First-principles data

1. TaNb7P8 (space group Cmm2), neutral Nb vacancy (site 1 of 4), 32-atom cell: HSE06 density of states N(E) averaged over approximately E_F ± 0.4 eV 0.306 states/eV per atom
2. B1 Fe1 (space group Cmcm), Ni-for-Fe substitution, 1-in-12 replacement: PBEsol density of states N(E) averaged over approximately E_F ± 0.4 eV 0.737 states/eV per atom, spin polarization near the Fermi level -47.14 %, cell spin magnetic moment 10.57 μ_B, largest local spin magnetic moment μ_spin 1.265 μ_B
3. Ag2 Al1 Cu1 (space group P2/m), neutral Al vacancy, 32 atoms/cell: r2SCAN+SOC density of states N(E) averaged over approximately E_F ± 0.4 eV 0.275 states/eV per atom
4. Ti2GaSn3 (space group Pm): LDA density of states N(E) averaged over approximately E_F ± 0.4 eV 0.467 states/eV per atom
5. Nb9 Ta7 (space group Pm-3m), neutral Ta vacancy (site 1 of 3), 32 atoms/cell: r2SCAN+SOC density of states N(E) averaged over approximately E_F ± 0.4 eV 1.163 states/eV per atom
6. Mn1 Ru1 Sn1 Ti1 (space group F-43m), Zn-for-Mn substitution, 1-in-8 replacement: AM05 density of states N(E) averaged over approximately E_F ± 0.4 eV 0.731 states/eV per atom, spin polarization near the Fermi level -38.51 %, cell spin magnetic moment 4.945 μ_B, largest local spin magnetic moment μ_spin 2.752 μ_B
7. N4 Nb3 Zr1 (space group P-6m2): r2SCAN+SOC density of states N(E) averaged over approximately E_F ± 0.4 eV 0.253 states/eV per atom
8. Ba5Sr4Ca4 (space group P-1), Mg substituting for Sr, 1 in 8: r2SCAN density of states N(E) averaged over approximately E_F ± 0.4 eV 1.324 states/eV per atom
9. D019 Fe3Ga (space group P6_3/mmc), Mn-for-Fe substitution, 1-in-18 replacement: HSE06 (remark: doubtful: the cells may differ in a second way, such as a distortion that only some of them made, so their differences needn't come from the stated change) density of states N(E) averaged over approximately E_F ± 0.4 eV 0.359 states/eV per atom, spin polarization near the Fermi level -38.14 %, cell spin magnetic moment 50.16 μ_B
10. fluorite-type PtSn2, Mo-for-Sn substitution, 1-in-16 replacement: PBEsol density of states N(E) averaged over approximately E_F ± 0.4 eV 0.431 states/eV per atom, spin polarization near the Fermi level 6.65 %, cell spin magnetic moment 1.173 μ_B, largest local spin magnetic moment μ_spin 0.843 μ_B
11. RhCoNi4Al6 (space group Pmm2), Au substituting for Ni (site 4 of 4), 1 in 8: HSE12s density of states N(E) averaged over approximately E_F ± 0.4 eV 0.214 states/eV per atom, spin polarization near the Fermi level 3.79 %, cell spin magnetic moment 5.485 μ_B, largest local spin magnetic moment μ_spin 1.710 μ_B
12. Ba2MgPd4In3 (space group P-4m2): PBEsol density of states N(E) averaged over approximately E_F ± 0.4 eV 0.530 states/eV per atom
13. Heusler MnCo2Sn, Cd-for-Sn substitution, dopant: Cd, 25%: PBEsol (remark: doubtful) density of states N(E) averaged over approximately E_F ± 0.4 eV 0.667 states/eV per atom, spin polarization near the Fermi level 32.49 %
14. Ge4 Sc1 Y1 (space group P2/c): r2SCAN density of states N(E) averaged over approximately E_F ± 0.4 eV 0.372 states/eV per atom
15. CaPtP (space group P-6m2): WC density of states N(E) averaged over approximately E_F ± 0.4 eV 0.418 states/eV per atom
16. Al6 As5 Se1 (space group C2/m): r2SCAN density of states N(E) averaged over approximately E_F ± 0.4 eV 0.214 states/eV per atom, isotropic shear modulus μ (Hill approximation) 60.33 GPa, Young's modulus E in the Hill approximation 147.9 GPa, ω_max(Γ) of the simulation cell 365.5 cm^-1, Poisson's ratio (Voigt–Reuss–Hill average) 0.226, longitudinal acoustic velocity (polycrystalline average) 6.057 km/s